Calculations on the (0001) facet of Pt2Te (space group P63/mmc) (13.0 Å thick) with DFT-PBEsol yield a density of states within about 0.2 eV of the Fermi level of 0.378 states/eV per atom. Calculations on the (100) facet of La3Pd2Si2N3 (space group I4/mmm) (7.7 Å thick) with DFT-PBEsol yield a density of states within about 0.2 eV of the Fermi level of 0.533 states/eV per atom. Calculations on the (110) facet of CaAu3Sn3 (space group P21/m) (8.0 Å thick) with DFT-PBEsol yield a density of states within about 0.2 eV of the Fermi level of 0.371 states/eV per atom. Calculations on the (11-20) surface of CrMoCN (space group P-3m1) (6.9 Å film) with r2SCAN+rVV10 (remark: doubtful) yield a density of states within about 0.2 eV of the Fermi level of 0.406 states/eV per atom and a spin polarisation near the Fermi level of 17.24 %.